Simulation summary

Crystal & Symmetry & Case & Theory & Remark & Result & lab value \\
\hline
hexagonal W2PtN3 & P-6m2 & - & a learned potential, on a structure that the potential relaxed and DFT didn't & - & volume after relaxation with a machine-learning interatomic potential instead of DFT 10.88 Å³ per atom; energy of formation ΔEf from a machine-learned interatomic potential at the geometry optimized with that potential rather than DFT -0.304 eV atom⁻¹; MLIP energy above competing phases (MLIP-relaxed structure, no DFT relaxation) 29 meV/atom & - \\
tetragonal TiPb2O4 (001) & P4_2/mbc & atoms: as cut, against: water & band alignment in G0W0 (on r2SCAN's bands) & - & IP (G0W0) 6.01 eV; G0W0 electron affinity 3.07 eV; G0W0 driving force for photocatalytic hydrogen evolution at pH 7 0.95 eV; OER overpotential χ(O₂) supplied by the G₀W₀ valence band edge at pH 7 0.76 eV; limiting overpotential available for photocatalytic splitting of neutral water from G_0W_0 band edges 0.76 eV & - \\
orthorhombic Sn2InRh & Cmce & - & DFT-r2SCAN & - & volume per atom 22.2 Å³ per atom & - \\
tetragonal PbPd2Rh2Mg3 (104) & P4/mmm & - & DFT-r2SCAN & - & workfunction 4.17 eV & - \\
rhombohedral Ga3Al2O10As & R-3 & - & r2SCAN+rVV10 & - & K0 145 GPa & - \\
trigonal W3Ni2CaBa6O18 & P-3m1 & - & r2SCAN+U & - & K0 135 GPa & - \\
gadolinium gallium garnet (Gd3Ga5O12) & - & - & DFT-r2SCAN & - & modulus of elasticity in shear 86 GPa; Young's modulus (Y) 223 GPa & shear modulus = 88 GPa (garnet, single crystal, average from measured elastic constants, Brillouin scattering), Young's modulus = 225 GPa (garnet, single crystal) \\
trigonal Al4Cd2V8Ti2C5 & P-3m1 & - & DFT-r2SCAN & - & K0 160 GPa & - \\
trigonal Bi2Se2S & P-3c1 & - & rev-vdW-DF2 & - & sliding barrier ΔE_slide 0.58 meV/Å^2; sliding barrier ΔE_slide (larger value if there are two inequivalent gaps) 0.58 meV/Å^2 & - \\
tetragonal Mn13Na2Ge3 & I4/mmm & - & DFT-r2SCAN & the magnetic order is undecided & maximum magnetic moment on an individual atom 3.84 μB; μ_0M_s 0.45 T; magnitude of the spin polarisation P at the Fermi energy 20 % & - \\
monoclinic BaB2O4 (BBO) & C2/c & - & DFT-HSE06 & - & calculated band gap 6.53 eV & BaB2O4 (β, R3c): band gap = 6.2 eV (single crystal, 298 K, direct) \\
orthorhombic MoW3C4 & Fmm2 & - & DFT-r2SCAN & - & modulus of elasticity in shear 285 GPa; Young's modulus (Y) 689 GPa & - \\
ScNiGa2 & Cmcm & (021) surface, no spin & DFT-r2SCAN & - & E_surf 1.62 J m⁻² & - \\
cubic Hg8PtCo & Pm-3m & - & DFT-r2SCAN & - & mass per unit volume 12.90 g/cm^3; decomposition energy ΔEd (compound minus competing phases) 76 meV/atom; E_coh per atom 1.41 eV atom⁻¹; density of states at the Fermi level 0.44 per eV per atom & - \\
dysprosium aluminate perovskite & - & - & GW (G0W0 from r2SCAN) & 4f levels left out & calculated band gap 8.57 eV & - \\
orthorhombic AlSi2C2N & Cmc2_1 & - & DFT-HSE06 & - & calculated smallest direct gap 4.05 eV & - \\